Computed values

crystal, symmetry, method, result
AcFeO3, "R-3c, rhombohedral", r2SCAN+U, volume 12.7 A^3/atom
NbSCl, "R3m, rhombohedral", r2SCAN meta-GGA, calculated E_g 0.54 eV
LuAu2Zn, "Fm-3m, cubic", r2SCAN meta-GGA, mass density 14.14 g/cm3; energy above the lowest-energy combination of other phases 56 meV per atom; cohesive energy 3.81 eV/atom; DOS(E_F) 0.41 per eV per atom
CdVO3, Pnma, r2SCAN+U, mass density 5.22 g/cm3; energy above the lowest-energy combination of other phases -14 meV per atom